{"compound": "BiMnS2Cl", "space_group": "Pnma", "method": "r2SCAN", "Curie Weiss temperature [K]": -111}
{"compound": "Cd3ZnO4", "space_group": "Pmn21", "system": "Cl on O's site, site 4b at 0.23 0.68 0.6, in the growth that favours it most", "method": "r²SCAN with HSE06 band edges", "remark": "further charges may be stable; Its formation energy is below zero at every Fermi level, so either the crystal takes up this defect in bulk, or a competing phase that would limit it isn't listed", "formation energy with Fermi level in mid gap [eV]": -1.07}
{"compound": "amorphous TiN0.19O1.71/SiGe3", "method": "r²SCAN with hybrid band edges", "remark": "a learned potential made the glass; this method failed its lab check", "electron barrier [eV]": 0.751}
{"compound": "Pt4Cu7Au", "space_group": "P-3m1", "method": "r2SCAN", "field gradient Vzz (Au) [×10²¹ V/m²]": 9.40, "field gradient's asymmetry (Au)": 0.00, "quadrupole coupling size (Au) [MHz]": 124, "highest NQR line (Au) [MHz]": 62.1}
{"compound": "Ba3EuI8", "space_group": "I4/mmm", "method": "r²SCAN + spin-orbit coupling", "magnetic anisotropy constant [MJ/m³]": -0.0019, "magnetic anisotropy energy [meV per magnetic atom]": -0.0065}
{"compound": "C22H14N2", "space_group": "P-1", "method": "r²SCAN+rVV10", "mean Bader charge (H) [e]": 0.08}
{"compound": "HgCr2O7", "space_group": "P3_2", "method": "r²SCAN+rVV10", "field gradient Vzz (Hg) [×10²¹ V/m²]": -47.1, "field gradient's asymmetry (Hg)": 0.28, "quadrupole coupling size (Hg) [MHz]": 440, "highest NQR line (Hg) [MHz]": 223}
{"compound": "Na2MnPa2Se6", "space_group": "C2/m", "method": "r²SCAN+rVV10 shifted to the HSE06 gap", "refractive index at 589 nm (nearly perpendicular to the ab plane)": 2.34, "refractive index at 589 nm (at 36° from a)": 2.66, "refractive index at 589 nm (at 36° from b)": 2.80}
{"compound": "BaP8", "space_group": "P-1", "method": "HSE06 + spin-orbit coupling", "undoped Seebeck coefficient (second, 900 K) [μV/K]": -94}
{"compound": "UIrGe", "space_group": "Pnma", "method": "r2SCAN", "field gradient Vzz (Ir) [×10²¹ V/m²]": 21.5, "field gradient's asymmetry (Ir)": 0.35, "quadrupole coupling size (Ir) [MHz]": 424, "highest NQR line (Ir) [MHz]": 216}
{"compound": "InTa6Cl18", "space_group": "R-3", "method": "r2SCAN", "electron density of states mass [m_e]": 12, "effective density of conduction states at 300 K [per cm³]": 1.1e+21, "hole density of states mass [m_e]": 10, "effective density of valence states at 300 K [per cm³]": 8e+20}
{"compound": "Pd4Cu4Au", "space_group": "I4/mmm", "method": "r2SCAN", "field gradient's asymmetry (Pd)": 0.78}